First-principles data

Q: What does GGA-PBEsol give for a slab cut parallel to the (101) plane of Cu3AgPd2 (approx. thickness: 8 Å, orientation: {310} (parent cubic basis), substitution: Ni for outermost Cu)?
A: The density of states within about 0.2 eV of the Fermi level is 0.780 states/eV per atom, the spin polarisation near the Fermi level is -49.94 % and the largest spin moment on one atom is 0.734 μB.

Q: What does mBEEF give for trigonal Al2CuNiCo in P3m1?
A: The density of states within about 0.2 eV of the Fermi level is 0.530 states/eV per atom.

Q: What does r²SCAN give for a slab cut parallel to the (110) plane of Au8Pd (approx. thickness: 12 Å, orientation: {100} (parent cubic basis), substitution: Cu for outermost Au) (remark: doubtful)?
A: The density of states within about 0.2 eV of the Fermi level is 0.234 states/eV per atom.

Task: estimate the r²SCAN result for the (0001) face of rhombohedral AgPt2Sc4 in R-3m (t_film = 7.4 Å).
Answer: density of states within about 0.2 eV of the Fermi level 0.589 states/eV per atom

Q: What does GGA-PBEsol give for the (110) face of orthorhombic Ni5Fe in Pmmm (t_film = 4.0 Å)?
A: The density of states within about 0.2 eV of the Fermi level is 1.422 states/eV per atom, the spin polarisation near the Fermi level is -68.88 % and the largest spin moment on one atom is 2.846 μB.

Q: What does GGA-PBEsol give for a slab cut parallel to the (110) plane of ScSbSe (about 11 Å thick, orientation given in the ordered crystal's axes, with indium in place of the outermost scandium)?
A: The density of states within about 0.2 eV of the Fermi level is 0.478 states/eV per atom.

Q: What does rVV10+SOC give for the (001) face of tetragonal Au2Nb in I4/mmm (t_film = 18.1 Å)?
A: The density of states within about 0.2 eV of the Fermi level is 0.781 states/eV per atom.

Task: estimate the GGA-PBEsol result for the (010) face of orthorhombic Ga2Co in Fddd (t_film = 4.3 Å).
Answer: density of states within about 0.2 eV of the Fermi level 0.818 states/eV per atom

Task: estimate the mBEEF result for the (11-20) surface of Sc2InSe in R-3m (7.3 Å film).
Answer: density of states within about 0.2 eV of the Fermi level 0.827 states/eV per atom

Q: What does r²SCAN give for the (10-10) face of hexagonal Cu2Nb in P63/mmc (t_film = 8.4 Å)?
A: The density of states within about 0.2 eV of the Fermi level is 0.990 states/eV per atom.

Q: What does r²SCAN give for the (100) surface of TiRuSi in Pnma (12.1 Å film)?
A: The density of states within about 0.2 eV of the Fermi level is 0.675 states/eV per atom.

Q: What does BEEF-vdW give for the (11-20) face of hexagonal BiInSc4N2 in P-6m2 (t_film = 8.2 Å)?
A: The density of states within about 0.2 eV of the Fermi level is 0.683 states/eV per atom.

Task: estimate the LDA result for a 2D sheet of monoclinic SnWS2Se2 in Cm (layer number N = 1).
Answer: density of states within about 0.2 eV of the Fermi level 0.301 states/eV per atom

Task: estimate the HSE result for the (100) face of tetragonal Ag5Au3 in I-4m2 (t_film = 8.1 Å).
Answer: density of states within about 0.2 eV of the Fermi level 0.270 states/eV per atom

Task: estimate the r2SCAN+SOC result for the (110) surface of HfRhCuZn in F-43m (10.9 Å film).
Answer: density of states within about 0.2 eV of the Fermi level 0.635 states/eV per atom

Task: estimate the r²SCAN result for the (101) face of tetragonal AlW4Nb5 in P4/mmm (t_film = 12.7 Å).
Answer: density of states within about 0.2 eV of the Fermi level 0.811 states/eV per atom

Q: What does GGA-PBEsol give for the (010) face of orthorhombic IrTiHf2O8 in Cmm2 (t_film = 10.1 Å)?
A: The density of states within about 0.2 eV of the Fermi level is 0.295 states/eV per atom, the spin polarisation near the Fermi level is -68.65 % and the largest spin moment on one atom is 0.618 μB.

Q: What does r²SCAN give for tetragonal Pd2Sc3 in P4/mmm?
A: The density of states within about 0.2 eV of the Fermi level is 1.016 states/eV per atom.

Q: What does GGA-PBEsol give for a slab cut parallel to the (110) plane of NbTiO4 (t_film ≈ 7 Å, surface ∥ parent {100}_tet)?
A: The density of states within about 0.2 eV of the Fermi level is 0.316 states/eV per atom.

Task: estimate the vdW-DF3-opt1 result for the (100) surface of SrAuZn3 in I4mm (6.4 Å film) (remark: doubtful).
Answer: density of states within about 0.2 eV of the Fermi level 0.549 states/eV per atom

Q: What does BEEF-vdW give for the (001) face of tetragonal Al2Cu3Au in I41/amd (t_film = 11.5 Å) (remark: doubtful)?
A: The density of states within about 0.2 eV of the Fermi level is 0.387 states/eV per atom.

Task: estimate the v2-sregTM result for the (11-20) face of hexagonal GaPt2Mg4Si in P-6m2 (t_film = 10.8 Å).
Answer: density of states within about 0.2 eV of the Fermi level 0.276 states/eV per atom

Task: estimate the GGA-PBEsol result for the (100) face of tetragonal CoRuLaB2 in I-4m2 (t_film = 5.6 Å).
Answer: density of states within about 0.2 eV of the Fermi level 0.629 states/eV per atom

Q: What does WC give for monoclinic Pd6PtMo2 in C2/m?
A: The density of states within about 0.2 eV of the Fermi level is 0.968 states/eV per atom.

Task: estimate the HSEsol result for tetragonal CuAuYSi2 in I-4m2.
Answer: density of states within about 0.2 eV of the Fermi level 0.171 states/eV per atom

Task: estimate the HSE result for the (001) face of orthorhombic AuMg2Ba in Cmcm (t_film = 12.6 Å).
Answer: density of states within about 0.2 eV of the Fermi level 0.512 states/eV per atom

Q: What does rev-vdW-DF2 give for the (001) face of monoclinic Ga4Au2Sc3 in C2/m (t_film = 7.3 Å)?
A: The density of states within about 0.2 eV of the Fermi level is 0.564 states/eV per atom.

Q: What does GGA-PBEsol give for Nb5Mo4 in I4/mmm?
A: The density of states within about 0.2 eV of the Fermi level is 0.632 states/eV per atom.

Task: estimate the r²SCAN result for orthorhombic V2NbC in Cmcm.
Answer: density of states within about 0.2 eV of the Fermi level 0.458 states/eV per atom

Q: What does LDA give for the (101) surface of Mg3AuAg2 in P4/mmm (9.3 Å film)?
A: The density of states within about 0.2 eV of the Fermi level is 0.346 states/eV per atom.

Q: What does GGA-PBEsol give for the (010) face of monoclinic AgCaGe2 in P21/m (t_film = 4.2 Å)?
A: The density of states within about 0.2 eV of the Fermi level is 0.840 states/eV per atom.

Task: estimate the HSE result for HgBi2 in P-3m1.
Answer: density of states within about 0.2 eV of the Fermi level 0.239 states/eV per atom